DFT results

GaSb (F$\bar{4}$3m, #216), pure shear stress on the (001) plane in the [100] direction / r²SCAN / small-strain shear modulus: 43 GPa